{"compound": "Ba2CaRuO6", "space_group": "Fm-3m", "method": "PBEsol", "remark": "not the ground state", "average DOS within approximately ±0.4 eV of the Fermi level [states/eV per atom]": 0.413, "spin polarization near the Fermi level [%]": 57.08, "Voigt–Reuss–Hill shear modulus [GPa]": 60.24, "Young's modulus (Voigt–Reuss–Hill average) [GPa]": 155.2, "C11 [GPa]": 237.4, "C12 [GPa]": 64.25}
{"compound": "BeZnTe2", "space_group": "P3m1", "system": "neutral Te self-interstitial (Te_i), 36-atom cell", "method": "HSE06", "theoretical widest gap in the density of states around E_F [eV]": 2.180, "theoretical electronic gap between occupied and empty levels [eV]": 2.180}
{"compound": "Na6AsBi", "space_group": "P-6m2", "method": "r2SCAN", "hole conductivity effective mass (directional harmonic mean) [m_0]": 0.167}
{"compound": "Ti2NbMo5", "space_group": "I4/mmm", "system": "neutral Nb antisite on the Mo site (NbMo) (next to 8 Mo), 32-atom cell", "method": "PBEsol", "average DOS within approximately ±0.4 eV of the Fermi level [states/eV per atom]": 0.997}
{"compound": "In3Ga3AlP7", "space_group": "R3m", "system": "Zn-on-In substitution (ZnIn) (site 3 of 3), 1 in 9", "method": "r2SCAN+D4", "theoretical widest gap in the density of states around E_F [eV]": 1.285, "theoretical electronic gap between occupied and empty levels [eV]": 0.000}
{"compound": "MnB", "space_group": "I41/amd", "system": "Ti substituting for Mn, 1 in 16", "method": "HSE06", "average DOS within approximately ±0.4 eV of the Fermi level [states/eV per atom]": 0.274, "spin polarization near the Fermi level [%]": -9.41, "total spin magnetic moment of the cell [μ_B]": 38.8, "largest single-site spin moment (m_max) [μ_B]": 2.990}
{"compound": "ZrRhP", "space_group": "Pnma", "system": "Au-on-Rh substitution (AuRh), 1 in 8", "method": "r2SCAN", "substitutional energy [eV]": 2.48}
{"compound": "Ag5Al7", "space_group": "Pm", "system": "Au-on-Ag substitution (AuAg) (site 1 of 4), 1 in 10", "method": "rev-vdW-DF2", "remark": "doubtful", "average DOS within approximately ±0.4 eV of the Fermi level [states/eV per atom]": 0.277}
{"compound": "(100)-oriented AgCu surface", "space_group": "P4/nmm", "system": "7.1 Å film", "method": "PET-MAD-S 1.6 (machine-learned potential)", "E_surf [J/m2]": 1.35}
{"compound": "TaSiP", "space_group": "P4/nmm", "method": "LDA", "average DOS within approximately ±0.2 eV of the Fermi level [states/eV per atom]": 0.238}
{"compound": "Ag2GeSTe2", "space_group": "Cm", "system": "Mg-on-Ag substitution (MgAg), 1 in 12", "method": "r2SCAN+D3(BJ)-ATM", "theoretical electronic gap between occupied and empty levels [eV]": 0.000}
{"compound": "Zr2Ta2MoC5", "space_group": "Cm", "system": "P-on-C substitution (PC) (next to 6 Ta), 1 in 15", "method": "r2SCAN", "a [angstrom]": 5.632, "lattice parameter b [angstrom]": 3.250, "c-axis lattice parameter [angstrom]": 13.31, "⟨d⟩ from the doped site to its 6 NNs [angstrom]": 2.491, "atomic volume change ΔΩ/Ω_0 [%]": 3.490}
{"compound": "La4Te7", "space_group": "Cmm2", "system": "Se-on-Te substitution (SeTe) (5-fold site), 1 in 21", "method": "PBEsol", "average DOS within approximately ±0.4 eV of the Fermi level [states/eV per atom]": 0.159}
{"compound": "Cr12Ga2Sn", "space_group": "I4/m", "method": "MACE-MPA-0 (machine-learned potential)", "Voigt–Reuss–Hill shear modulus [GPa]": 95.35, "Young's modulus (Voigt–Reuss–Hill average) [GPa]": 239.9, "C11 [GPa]": 276.2, "C12 [GPa]": 100.5, "C13 [GPa]": 109.9, "C33 [GPa]": 296.4}
{"compound": "ordered InAs0.2Sb0.8", "space_group": "I-4", "system": "Te-on-Sb substitution (TeSb), 1 in 12", "method": "HSE06", "remark": "doubtful", "substitutional energy [eV]": 0.29}
{"compound": "Cr4VTe8", "space_group": "P-3m1", "method": "PBEsol+DMFT", "maximum PM-phase persistent d-shell moment [μ_B]": 3.267, "highest instantaneous on-site magnetic moment of the d electrons [μ_B]": 3.507}
{"compound": "HfTi2Mn8Zn", "space_group": "P3m1", "system": "W-on-Mn substitution (WMn) (next to 3 Hf, 6 Mn and 3 Ti), 4.17% W", "method": "PBEsol", "average DOS within approximately ±0.4 eV of the Fermi level [states/eV per atom]": 1.124}
{"compound": "(11-20)-oriented FeCo3Pd2 surface", "space_group": "P-3m1", "system": "7.8 Å film", "method": "PBEsol", "average DOS within approximately ±0.2 eV of the Fermi level [states/eV per atom]": 1.132, "spin polarization near the Fermi level [%]": -71.65, "largest single-site spin moment (m_max) [μ_B]": 2.929}
{"compound": "(010)-oriented Cu2V2O7 surface", "space_group": "Fdd2", "system": "5.1 Å film", "method": "HISS", "remark": "not the ground state", "total magnetic moment per atom [Bohr magnetons per atom]": 0.18}
{"compound": "(0001)-oriented MgGa2 surface", "space_group": "P63/mmc", "system": "6.8 Å film", "method": "optB86b-vdW", "remark": "doubtful: the cells may differ in a second way, such as a distortion that only some of them made, so their differences needn't come from the stated change", "electron work function [eV]": 3.86}
{"compound": "(100)-oriented Ir8Pt surface", "space_group": "I4/mmm", "system": "12.2 Å film", "method": "r2SCAN", "mean nearest-neighbour distance [angstrom]": 2.636, "slab thickness between the outermost nuclei [angstrom]": 10.63, "minimum atomic pair distance r_min [angstrom]": 2.582}
{"compound": "(110)-oriented Ag2Cu3 surface", "space_group": "P4/mmm", "system": "7.9 Å film", "method": "PBEsol", "E_surf [J/m2]": 1.42}
{"compound": "Mg4GaSn3", "space_group": "P4/mmm", "system": "neutral vacant Sn site (VSn) (site 1 of 2), 32-atom cell, from the pure elements", "method": "r2SCAN", "remark": "doubtful", "formation energy E_f [eV]": 0.23}
{"compound": "MgSn3O4", "space_group": "I4mm", "system": "sheet, 1 layer", "method": "rev-vdW-DF2", "energy of cleavage [J/m2]": 0.64}